{"formula": "Co₅Pt₂", "sg": "No. 12", "xc": "DFT (r2SCAN)", "net magnetization [μB per atom]": 1.4}
{"formula": "Mg₅YAg₆ (0 0 1) surface", "sg": "No. 10", "case": "film 7.1 angstroms in thickness", "xc": "hybrid DFT (HSE06)", "remark": "doubtful: it includes the strain energy of another functional's geometry", "specific surface energy [J m⁻²]": 0.8}
{"formula": "Mo2RuAl5", "sg": "P4/mmm", "case": "Pd substituting for Ru, 1 in 4", "xc": "hybrid DFT (HSE06)", "N(E) within ~0.4 eV of E_F [states/eV per atom]": 0.400}
{"formula": "V3Al", "sg": "Pm-3n", "case": "Re substituting for Al, 25% Re", "xc": "HISS+SOC", "N(E) within ~0.4 eV of E_F [states/eV per atom]": 0.789}